Computed values

We ran DFT (r2SCAN) on a neutral vacant N site (site 2 of 3) in ordered Hf₀.₆Zr₀.₄N (#71) (30-atom simulation cell) and found that its near-Fermi-level density of states (DOS, window half-width ≈ 0.4 eV) is 0.293 states/eV per atom. When the (112̄0) surface plane of CrMnTe₂ (#160) (4.4 Å slab) is calculated with DFT-PBE, the mean NN distance is 2.706 angstrom, the z_max − z_min of the slab's atomic positions is 2.280 angstrom and the closest atom–atom distance is 2.689 angstrom. When TaC (Fm-3m) is measured, the work function is 3.93 eV (298 K). We ran RPBE on the (112̄0) surface plane of WC-type tantalum carbide (6.0 Å slab) and found that its work function φ is 3.3 eV. When a neutral vacant N site (next to 3 In and 3 Sc) in ordered Sc₀.₅In₀.₅N (#166) (pure-element reservoirs, 32-atom supercell) is calculated with DFT (r2SCAN), the E_form is 2.9 eV. When Zn on the Hg site (next to 3 S and 1 Te) in Hg₃S₂Te (#156) (site fraction 1/12) is calculated with r2SCAN+rVV10, the substitution energy is -1.0 eV. We ran LAK on O on the N site (next to 2 Hf and 4 Zr) in ordered Hf₀.₈Zr₀.₂N (#139) (10% O doping) and found that its near-Fermi-level density of states (DOS, window half-width ≈ 0.4 eV) is 0.310 states/eV per atom. We ran PET-OMAD-S (machine-learned potential) on ordered Zr₀.₇₅Ti₀.₂₅O₂ (#121) and found that its average volume per atom is 11 Å³ per atom. We ran WC on the (010) surface of HfWO4 (Pmmm) (17.1 Å film) and found that its work function φ is 3.4 eV. When orthorhombic zinc silicon nitride (#33) is calculated with PET-OMat-S (machine-learned potential), the ΔH_f is -0.8 eV/atom. We ran DFT (LDA) on hafnium ditelluride (#164) and found that its ΔH_f is -0.8 eV/atom. When SrPd₂PAs (#99) is calculated with PW91, the near-Fermi-level density of states (DOS, window half-width ≈ 0.4 eV) is 0.394 states/eV per atom. We ran DFT-PBEsol on the (101̄0) surface plane of InAlO₃ (#194) (5.6 Å slab) and found that its calculated E_g is 1.6 eV. When the (100) surface plane of ordered AlP₀.₅As₀.₅ (#115) (9.9 Å slab) is calculated with DFT-PBE, the surface energy γ is 0.8 J m-2. When a neutral vacant As site in ordered AlP₀.₇₅As₀.₂₅ (#115) (referenced to the elemental phases, 32 atoms per supercell, biaxial ε_∥ = +1.5% in (001)) is calculated with DFT (r2SCAN) (remark: doubtful: it includes the strain energy of another functional's geometry), the E_form is 4.8 eV. When the (100) surface plane of Zr₆CN₅ (#12) (9.7 Å slab) is calculated with PW91, the near-Fermi-level density of states (DOS, window half-width ≈ 0.2 eV) is 0.328 states/eV per atom. We ran HSEsol on MgGeTi₂O₆ (#146) and found that its calculated E_g is 2.5 eV. When TbYAl₈ (#44) is calculated with DFT-PBEsol, the ΔH_f is -0.4 eV/atom. We ran DFT (r2SCAN) on In on the Cd site (site 1 of 4) in Cd₆SSe₅ (#146) (site fraction 1/12) and found that its substitution energy is 1.1 eV. When Li₈BC₇ (#2) (pair arrangement: intermediate) is calculated with DFT (r2SCAN), the shortest B–B distance is 1.628 angstrom. When Al on the Ga site in D019 Fe₃Ga (site fraction 1/6) is calculated with DFT-PBEsol, the near-Fermi-level density of states (DOS, window half-width ≈ 0.4 eV) is 0.786 states/eV per atom, the near-E_F spin polarization is -10.84 %, the total spin moment per cell is 38.07 μ_B and the maximum spin magnetic moment on a single atom is 2.144 μ_B. When the (112̄0) surface plane of Na₆SiTe (#187) (13.3 Å slab) is calculated with DFT-PBE, the near-Fermi-level density of states (DOS, window half-width ≈ 0.2 eV) is 0.336 states/eV per atom. When SiO2 (phase not stated) is measured, the mean surface energy is 0.287 J/m² (surface free energy in vacuo). We ran SevenNet-l3i5 (machine-learned potential) on the (100) surface plane of rutile-type silica (10.5 Å slab) and found that its surface energy γ is 1.0 J m-2. When the (010) surface plane of HfZrWN₃ (#44) (4.5 Å slab) is calculated with DFT (LDA) (remark: doubtful: it includes the strain energy of another functional's geometry), the surface energy γ is 1.8 J m-2. As measured, undoped YCu3Te3 (trigonal, P-3) has a band gap of 0.72 eV (thermal gap from conductivity). When a neutral vacant Cu site in YCu₃Te₃ (#148) (28-atom simulation cell) is calculated with DFT (r2SCAN), the calculated widest DOS gap near the Fermi level E_F is 0.748 eV and the calculated HOMO-LUMO gap is 0.000 eV.